Simulation summary

2D heterostructure bismuth tellurochloride/indium monoselenide
functional: r2SCAN+rVV10 with HSE06 band edges
remark: this method failed a lab check: barrier for holes
barrier height for holes going from the bottom layer to the top layer: 0.704 eV

2D heterostructure lead iodide/bismuth oxyiodide
functional: r2SCAN+rVV10 with HSE06 band edges
remark: this method failed a lab check: barrier for holes
barrier height for holes going from the bottom layer to the top layer: -0.014 eV

BiBrTe on MgAl2Se4
functional: r2SCAN+rVV10 with HSE06 band edges
remark: this method failed a lab check: barrier for holes
barrier height for holes going from the bottom layer to the top layer: 0.451 eV

2D heterostructure bismuth tellurochloride/tin disulfide
functional: r2SCAN+rVV10 with HSE06 band edges
remark: this method failed a lab check: barrier for holes
barrier height for holes going from the bottom layer to the top layer: -0.191 eV

GeBi2Te4 on WSi2N4
functional: r2SCAN+rVV10 with HSE06 band edges
remark: this method failed a lab check: barrier for holes
barrier height for holes going from the bottom layer to the top layer: -0.407 eV

GeBi2Te4 on BiTeI
functional: r2SCAN+rVV10 with HSE06 band edges
remark: unreliable, as it has next to no gap; this method failed a lab check: barrier for holes
barrier height for holes going from the bottom layer to the top layer: -0.971 eV

GaS on BiBrTe
functional: r2SCAN+rVV10 with HSE06 band edges
remark: this method failed a lab check: barrier for holes
barrier height for holes going from the bottom layer to the top layer: 0.975 eV